Computed values

When Si–O bond cleavage in Si(OH)2F-OSiH3 (a cluster model of SiO2) by HF in aqueous solution (extra explicit waters: 2, etchant: 1 M, mechanism: associative) is calculated with DLPNO-CCSD(T)/CBS//B3LYP-D4 plus ωB97M-V/SMD solvation (remark: this method missed its lab check), the Gibbs free energy of the reactant complex relative to the separated reactants at 25 °C is 22.2 kJ mol⁻¹, the Gibbs free energy of the first transition state (Si-F bond formation and 2 H transfers) relative to the separated reactants at 25 °C is 58.1 kJ mol⁻¹, the ΔG(INT1, adduct) at 25 °C relative to separated reactants is 40.1 kJ mol⁻¹, the Gibbs energy ΔG of transition state 2 (transfer of hydrogen) relative to the infinitely separated reactants at 25 °C is 44.5 kJ mol⁻¹, the free energy of intermediate 2 (an adduct) with respect to the isolated reactants at 25 °C is 41.2 kJ mol⁻¹ and the Gibbs energy ΔG of the Si–O bond-breaking transition state TS3 at 25 °C referenced to infinitely separated reactants is 40.4 kJ mol⁻¹.
We ran DLPNO-CCSD(T)/CBS//B3LYP-D4 plus ωB97M-V/SMD solvation on the aqueous oxidation of the Si-H bond of SiH2(NH2)-H (a cluster model of hydrogen-rich nitride or polysilazane) by peracetic acid (3 more waters included explicitly, 1 mol dm⁻³ etchant, oxidation proceeds stepwise) (remark: this method missed its lab check) and found that its Gibbs free energy of the reactant complex relative to the separated reactants at 25 °C is 21.7 kJ mol⁻¹, its Gibbs free energy of the intermediate (adduct) relative to the separated reactants at 25 °C is -24.0 kJ mol⁻¹, its Gibbs free energy of TS2 (H–O bond formation, Si–H and O–O bond cleavage) relative to the separated reactants at 25 °C is 33.8 kJ mol⁻¹ and its ΔGPC relative to isolated reactants (T = 25 °C) is -469.3 kJ mol⁻¹.
We ran LC-ωPBE-D3(BJ)/SMD//B3LYP-D4 on Si–Si bond oxidation in Si(OH)3-SiH2SiH3 (Si cluster model) by aqueous HO2⁻ (3 more waters included explicitly, 1 mol dm⁻³ etchant, oxidation proceeds stepwise) (remark: this method missed its lab check) and found that its Gibbs free energy of the reactant complex relative to the separated reactants at 25 °C is -17.2 kJ mol⁻¹, its free energy of the Si–O bond-forming transition state TS1 relative to the isolated reactants at 25 °C is 20.4 kJ mol⁻¹, its Gibbs free energy of the intermediate (adduct) relative to the separated reactants at 25 °C is 6.7 kJ mol⁻¹, its free energy of the second transition state (Si–O bond forming, Si–Si and O–O bonds breaking, hydrogen transfer) with respect to the isolated reactants at 25 °C is 47.0 kJ mol⁻¹ and its ΔGPC relative to isolated reactants (T = 25 °C) is -536.3 kJ mol⁻¹.
We ran PBE0-D3(BJ)/SMD//B3LYP-D4 on the aqueous cleavage of the Si-C bond of SiF3-CH2F (a cluster model of a low-k film, as made or after a plasma) by water (microsolvated by 3 additional waters, in pure water, associative channel) (remark: this method missed its lab check) and found that its Gibbs free energy of the reactant complex relative to the separated reactants at 25 °C is 32.3 kJ mol⁻¹, its activation free energy ΔG‡ from the isolated reactants to TS1 at 25 °C (H transfer with formation of the Si-O bond) is 42.4 kJ mol⁻¹, its Gibbs free energy of the intermediate (adduct) relative to the separated reactants at 25 °C is 4.1 kJ mol⁻¹, its Gibbs free energy of TS2 (Si–C bond cleavage with H transfer) relative to the separated reactants at 25 °C is 125.4 kJ mol⁻¹ and its ΔGPC relative to isolated reactants (T = 25 °C) is -88.6 kJ mol⁻¹.
We ran r²SCAN-D4/SMD//B3LYP-D4 on Ge–H bond oxidation in Ge(GeH3)3-H (Ge cluster model) by aqueous ClO⁻ (microsolvated by 3 additional waters, 1 mol/L etchant, concerted oxidation) (remark: this method missed its lab check) and found that its Gibbs free energy of the reactant complex relative to the separated reactants at 25 °C is 29.4 kJ mol⁻¹, its Gibbs energy of the transition state relative to the separated reactants (Ge-O forms, H-O forms, Ge-H breaks and O-Cl breaks, 25 °C) is 58.5 kJ/mol and its ΔGPC relative to isolated reactants (T = 25 °C) is -310.0 kJ mol⁻¹.
We ran ωB97M-V/SMD//B3LYP-D4 on the aqueous cleavage of the Si-H bond of SiH(SiH3)2-H (a cluster model of silicon) by HF (4 further explicit waters, etchant at 1 mol/L, associative path) (remark: this method missed its lab check) and found that its Gibbs free energy of the reactant complex relative to the separated reactants at 25 °C is 31.1 kJ mol⁻¹, its Gibbs free energy of the intermediate (adduct) relative to the separated reactants at 25 °C is 76.2 kJ mol⁻¹, its G_TS2 − ΣG(isolated reactants) at 25 °C (cleavage of the Si–H bond accompanied by 2 H transfers) is 87.4 kJ mol⁻¹ and its ΔGPC relative to isolated reactants (T = 25 °C) is -29.2 kJ mol⁻¹.
We ran r²SCAN-D4/SMD//B3LYP-D4 on the aqueous oxidation of the Si-Si bond of Si(OH)3-SiH2PH2 (a cluster model of phosphorus-doped silicon) by H2O2 (3 more waters included explicitly, 1 mol dm⁻³ etchant, oxidation proceeds stepwise) (remark: this method missed its lab check) and found that its Gibbs free energy of the reactant complex relative to the separated reactants at 25 °C is 16.4 kJ mol⁻¹, its activation free energy ΔG‡ from the isolated reactants to TS1 at 25 °C (H transfer with formation of the Si-O bond) is 62.2 kJ mol⁻¹, its ΔG(INT1, adduct) at 25 °C relative to separated reactants is 53.3 kJ mol⁻¹, its free energy of intermediate 2 (an adduct) with respect to the isolated reactants at 25 °C is 50.9 kJ mol⁻¹, its Gibbs energy of the third transition state relative to the separated reactants (Si-O forms, Si-Si breaks, O-O breaks and 2 H transfers, 25 °C) is 55.9 kJ/mol and its ΔGPC relative to isolated reactants (T = 25 °C) is -528.5 kJ mol⁻¹.
When the aqueous cleavage of the Si-Si bond of SiH(OSiH3)(SiH3)-SiH3 (a cluster model of silicon's native oxide) by OH⁻ with N(CH3)4⁺ (associative mechanism, 3 additional explicit waters, preformed etchant complex at 1 mol/L) is calculated with r²SCAN-D4/SMD//B3LYP-D4 (remark: this method missed its lab check), the Gibbs free energy of the reactant complex relative to the separated reactants at 25 °C is 25.2 kJ mol⁻¹, the ΔG(INT1, adduct) at 25 °C relative to separated reactants is 7.3 kJ mol⁻¹, the relative Gibbs energy of TS2 (Si-Si cleavage, 25 °C, separated reactants = 0) is 17.4 kJ mol⁻¹, the second-intermediate free energy referenced to the free reactants (bond broken, entering group bonded to the centre, 25 °C) is 0.1 kJ mol⁻¹ and the ΔGPC relative to isolated reactants (T = 25 °C) is -101.9 kJ mol⁻¹.
We ran PBE0-D3(BJ)/SMD//B3LYP-D4 on Si–C bond cleavage in the low-k organosilicate cluster model Si(OSiH3)(OH)2–CH3 by OH⁻ with N(CH3)4⁺ in aqueous solution (associative mechanism, 3 additional explicit waters, preformed etchant complex at 1 mol/L) (remark: this method missed its lab check) and found that its Gibbs free energy of the reactant complex relative to the separated reactants at 25 °C is -13.8 kJ mol⁻¹, its free energy of the Si–O bond-forming transition state TS1 relative to the isolated reactants at 25 °C is 45.8 kJ mol⁻¹, its Gibbs free energy of the intermediate (adduct) relative to the separated reactants at 25 °C is 29.4 kJ mol⁻¹, its Gibbs free energy of TS2 (Si–C bond cleavage with H transfer) relative to the separated reactants at 25 °C is 122.5 kJ mol⁻¹ and its ΔGPC relative to isolated reactants (T = 25 °C) is -104.6 kJ mol⁻¹.
When water attack on the SiF2-NH Si-N bond of the cyclic silicon nitride cluster SiF2NH(SiH2NH) in aqueous solution (microsolvated by 3 additional waters, in pure water, associative channel) is calculated with LC-ωPBE-D3(BJ)/SMD//B3LYP-D4 (remark: this method missed its lab check), the Gibbs free energy of the reactant complex relative to the separated reactants at 25 °C is 24.8 kJ mol⁻¹, the free energy of the Si–O bond-forming transition state TS1 relative to the isolated reactants at 25 °C is 29.1 kJ mol⁻¹, the ΔG(INT1, adduct) at 25 °C relative to separated reactants is 20.4 kJ mol⁻¹, the ΔG‡ of TS2 (3 H transfers) measured from the separated reactants at 25 °C is 22.1 kJ mol⁻¹, the free energy of intermediate 2 (an adduct) with respect to the isolated reactants at 25 °C is -71.4 kJ mol⁻¹ and the Gibbs energy ΔG of the Si–N bond-breaking transition state TS3 at 25 °C referenced to infinitely separated reactants is -69.2 kJ mol⁻¹.
We ran ωB97M-V/C-PCM//B3LYP-D4 on the OH⁻/N(CH3)4⁺-driven aqueous cleavage of the Si-O bond in the SiO_xN_y model cluster Si(NH2)2(OH)-OSiH3 (associative mechanism, 3 additional explicit waters, preformed etchant complex at 1 mol/L) (remark: this method missed its lab check) and found that its Gibbs free energy of the reactant complex relative to the separated reactants at 25 °C is -2.6 kJ mol⁻¹, its free energy of the Si–O bond-forming transition state TS1 relative to the isolated reactants at 25 °C is 40.8 kJ mol⁻¹, its Gibbs free energy of the intermediate (adduct) relative to the separated reactants at 25 °C is 6.9 kJ mol⁻¹, its Gibbs free energy of TS2 (Si–O bond cleavage) relative to the separated reactants at 25 °C is 36.5 kJ mol⁻¹ and its ΔGPC relative to isolated reactants (T = 25 °C) is -10.6 kJ mol⁻¹.
We ran ωB97M-V/C-PCM//B3LYP-D4 on the aqueous cleavage of the Ti-O bond of Ti(OH)F2-OTi(OH)3 (a cluster model of TiO2) by HF (3 further explicit waters, etchant at 1 mol/L, a path on which the metal first binds the new group) (remark: this method missed its lab check; includes the metal's uptake of water; the metal may hold too few waters; forms with a further bridge, which can be much lower, were left out) and found that its Gibbs free energy of the reactant complex relative to the separated reactants at 25 °C is -35.6 kJ mol⁻¹, its activation free energy ΔG‡ from the isolated reactants to TS1 at 25 °C (H transfer with formation of the Ti-F bond) is -0.4 kJ mol⁻¹, its intermediate free energy referenced to the free reactants (bond not yet broken, entering group other than water bonded to the metal, 25 °C) is -81.3 kJ mol⁻¹ and its ΔGPC relative to isolated reactants (T = 25 °C) is -44.6 kJ mol⁻¹.
We ran DLPNO-CCSD(T)/CBS//B3LYP-D4 plus ωB97M-V/SMD solvation on the aqueous Ge–Si oxidation reaction between H2O2 and the GeH2F–SiH3 molecular cluster model of SiGe (3 more waters included explicitly, 1 mol dm⁻³ etchant, oxidation proceeds stepwise) (remark: this method missed its lab check) and found that its Gibbs free energy of the reactant complex relative to the separated reactants at 25 °C is 28.9 kJ mol⁻¹, its intermediate Gibbs free energy w.r.t. reactants at infinite separation (unbroken bond, 25 °C) is 85.2 kJ mol⁻¹, its Gibbs energy of the second transition state relative to the separated reactants (Ge-O forms, Ge-Si breaks and O-O breaks, 25 °C) is 116.2 kJ/mol and its ΔGPC relative to isolated reactants (T = 25 °C) is -425.6 kJ mol⁻¹.
When the aqueous oxidation of the Ge-Ge bond of GeH2(OH)-GeH3 (a cluster model of germanium) by H2O2 with NH3 (3 further explicit waters, etchant at 1 mol/L, its parts already together, one-step oxidation) is calculated with ωB97M-V/SMD//B3LYP-D4 (remark: this method missed its lab check), the Gibbs free energy of the reactant complex relative to the separated reactants at 25 °C is 19.7 kJ mol⁻¹, the activation Gibbs energy ΔG‡ with respect to separated reactants, 2 Ge–O bonds forming as Ge–Ge and O–O bonds break, with H transfer, 25 °C is 114.0 kJ mol⁻¹ and the ΔGPC relative to isolated reactants (T = 25 °C) is -351.0 kJ mol⁻¹.
We ran ωB97M-V/SMD//B3LYP-D4 on Ge–Si bond cleavage in GeH3-SiH3 (a cluster model of SiGe) by NH2O⁻ in aqueous solution (with 3 extra water molecules treated explicitly, 1 mol L⁻¹ etchant, direct pathway involving no adduct) (remark: this method missed its lab check) and found that its Gibbs free energy of the reactant complex relative to the separated reactants at 25 °C is 28.2 kJ mol⁻¹, its G_rel of the intermediate after bond scission and attachment of a new group to the center (25 °C, reference: separated reactants) is 97.7 kJ mol⁻¹, its Gibbs energy ΔG of transition state 2 (transfer of hydrogen) relative to the infinitely separated reactants at 25 °C is 119.7 kJ mol⁻¹ and its ΔGPC relative to isolated reactants (T = 25 °C) is 16.9 kJ mol⁻¹.
We ran LC-ωPBE-D3(BJ)/SMD//B3LYP-D4 on Si–Si bond oxidation in SiH(SiH3)F-SiH3 (Si cluster model) by aqueous ClO⁻ (3 more waters included explicitly, 1 mol dm⁻³ etchant, oxidation proceeds stepwise) (remark: this method missed its lab check) and found that its Gibbs free energy of the reactant complex relative to the separated reactants at 25 °C is 21.9 kJ mol⁻¹, its Gibbs free energy of the intermediate (adduct) relative to the separated reactants at 25 °C is 1.1 kJ mol⁻¹, its Gibbs energy of the second transition state relative to the separated reactants (Si-O forms, Si-Si breaks and O-Cl breaks, 25 °C) is 59.6 kJ/mol and its ΔGPC relative to isolated reactants (T = 25 °C) is -480.5 kJ mol⁻¹.
We ran ωB97M-V/C-PCM//B3LYP-D4 on Nb–O bond cleavage in NbO(OH)2-ONbO(OH)2 (a cluster model of Nb2O5) by HF in aqueous solution (with 3 extra explicit water molecules and 1 M etchant, route where the new group first attaches to the metal) (remark: this method missed its lab check; includes the metal's uptake of water; the metal may hold too few waters; forms with a further bridge, which can be much lower, were left out) and found that its Gibbs free energy of the reactant complex relative to the separated reactants at 25 °C is -47.2 kJ mol⁻¹, its activation free energy ΔG‡ from the isolated reactants to TS1 at 25 °C (H transfer with formation of the Nb-F bond) is -37.5 kJ mol⁻¹, its intermediate free energy referenced to the free reactants (bond not yet broken, entering group other than water bonded to the metal, 25 °C) is -96.3 kJ mol⁻¹, its Gibbs free energy of TS2 (Nb–O bond cleavage) relative to the separated reactants at 25 °C is -53.7 kJ mol⁻¹ and its ΔGPC relative to isolated reactants (T = 25 °C) is -62.0 kJ mol⁻¹.
We ran PBE0-D3(BJ)/SMD//B3LYP-D4 on the aqueous cleavage of the Ge-O bond of Ge(GeH3)2(OH)-OGeH3 (a cluster model of germanium's native oxide) by F⁻ (extra explicit waters: 3, etchant: 1 M, mechanism: associative) (remark: this method missed its lab check) and found that its Gibbs free energy of the reactant complex relative to the separated reactants at 25 °C is 26.6 kJ mol⁻¹, its free energy of the Ge–F bond-forming transition state TS1 relative to the isolated reactants at 25 °C is 52.6 kJ mol⁻¹, its Gibbs free energy of the intermediate (adduct) relative to the separated reactants at 25 °C is 46.1 kJ mol⁻¹, its ΔG‡ of the second TS (Ge–O scission with H transfer, 25 °C) measured from the separated reactants is 76.0 kJ mol⁻¹ and its ΔGPC relative to isolated reactants (T = 25 °C) is 54.4 kJ mol⁻¹.
When the aqueous cleavage of the Si-N bond of SiF2-NH in the ring SiF2NH(SiH2NH)3 (a cluster model of silicon nitride) by F⁻ (3 further explicit waters, etchant at 1 mol/L, associative path) is calculated with r²SCAN-D4/SMD//B3LYP-D4 (remark: this method missed its lab check), the Gibbs free energy of the reactant complex relative to the separated reactants at 25 °C is 19.8 kJ mol⁻¹, the activation free energy ΔG‡ from the isolated reactants to TS1 at 25 °C (H transfer with formation of the Si-O bond) is 47.0 kJ mol⁻¹, the ΔG(INT1, adduct) at 25 °C relative to separated reactants is 21.2 kJ mol⁻¹, the Gibbs energy ΔG of transition state 2 (transfer of hydrogen) relative to the infinitely separated reactants at 25 °C is 37.7 kJ mol⁻¹, the free energy of intermediate 2 (an adduct) with respect to the isolated reactants at 25 °C is 6.7 kJ mol⁻¹ and the G_rel of the 3rd intermediate (adduct, T = 25 °C, zero at isolated reactants) is 6.4 kJ mol⁻¹.
We ran r²SCAN-D4/SMD//B3LYP-D4 on the aqueous Si-Si bond oxidation reaction Si(SiH3)F2-SiH3 + H2O2 (cluster model of silicon) (6 more waters included explicitly, 1 mol dm⁻³ etchant, oxidation proceeds stepwise) (remark: this method missed its lab check) and found that its Gibbs free energy of the reactant complex relative to the separated reactants at 25 °C is 24.8 kJ mol⁻¹, its Gibbs free energy of the intermediate (adduct) relative to the separated reactants at 25 °C is 17.2 kJ mol⁻¹, its relative Gibbs energy of TS2 at 25 °C (forming Si–O, breaking Si–Si and O–O, 2 H transfers, separated reactants = 0) is 11.2 kJ mol⁻¹ and its ΔGPC relative to isolated reactants (T = 25 °C) is -516.0 kJ mol⁻¹.
When the aqueous cleavage of the Si-Si bond of SiH2(OH)-SiH3 (a cluster model of silicon) by water (helped by H3PO4) (3 further explicit waters, etchant at 1 mol/L, direct path with no adduct) is calculated with ωB97M-V/SMD//B3LYP-D4 (remark: this method missed its lab check), the Gibbs free energy of the reactant complex relative to the separated reactants at 25 °C is 17.8 kJ mol⁻¹, the free energy of activation (ΔG‡) measured from the separate reactants for Si-Si bond rupture accompanied by Si-O bond formation and 3 hydrogen transfers at 25 °C is 114.4 kJ mol⁻¹ and the ΔGPC relative to isolated reactants (T = 25 °C) is -81.5 kJ mol⁻¹.
We ran ωB97M-V/C-PCM//B3LYP-D4 on Mo–O bond cleavage in MoO2(OH)-OMoO2OH (a cluster model of MoO3) by HF in aqueous solution (with 3 extra explicit water molecules and 1 M etchant, route where the new group first attaches to the metal) (remark: this method missed its lab check; includes the metal's uptake of water; the metal may hold too few waters; forms with a further bridge, which can be much lower, were left out) and found that its Gibbs free energy of the reactant complex relative to the separated reactants at 25 °C is 0.1 kJ mol⁻¹, its activation free energy ΔG‡ from the isolated reactants to TS1 at 25 °C (H transfer with formation of the Mo-F bond) is 19.0 kJ mol⁻¹, its ΔG‡ of the second TS (Mo–O scission with H transfer, 25 °C) measured from the separated reactants is -8.9 kJ mol⁻¹ and its ΔGPC relative to isolated reactants (T = 25 °C) is 0.5 kJ mol⁻¹.
When the aqueous Si–Ge oxidation reaction between H2O2 and the Si(GeH3)(OH)2–GeH3 molecular cluster model of SiGe (2 more waters included explicitly, 1 mol dm⁻³ etchant, oxidation proceeds stepwise) is calculated with r²SCAN-D4/SMD//B3LYP-D4 (remark: this method missed its lab check), the Gibbs free energy of the reactant complex relative to the separated reactants at 25 °C is 12.2 kJ mol⁻¹, the Gibbs free energy of the first transition state (Si-O bond formation and 2 H transfers) relative to the separated reactants at 25 °C is 85.8 kJ mol⁻¹, the Gibbs free energy of the intermediate (adduct) relative to the separated reactants at 25 °C is 50.9 kJ mol⁻¹, the ΔG‡ of TS2 measured from the separated reactants at 25 °C (Ge–O formation with Si–Ge and O–O scission and H transfer) is 39.6 kJ mol⁻¹ and the ΔGPC relative to isolated reactants (T = 25 °C) is -453.1 kJ mol⁻¹.
We ran ωB97M-V/C-PCM//B3LYP-D4 on the aqueous cleavage of the Ge-O bond of Ge(OH)3-OH by water (3 further explicit waters, in pure water, associative path) (remark: this method missed its lab check) and found that its Gibbs free energy of the reactant complex relative to the separated reactants at 25 °C is 12.0 kJ mol⁻¹, its free energy of the Ge–O bond-forming transition state TS1 relative to the isolated reactants at 25 °C is 32.3 kJ mol⁻¹, its ΔG(INT1, adduct) at 25 °C relative to separated reactants is 28.8 kJ mol⁻¹, its free energy of intermediate 2 (an adduct) with respect to the isolated reactants at 25 °C is 65.7 kJ mol⁻¹, its G_rel of the 3rd intermediate (adduct, T = 25 °C, zero at isolated reactants) is 32.3 kJ mol⁻¹ and its ΔGPC relative to isolated reactants (T = 25 °C) is 10.7 kJ mol⁻¹.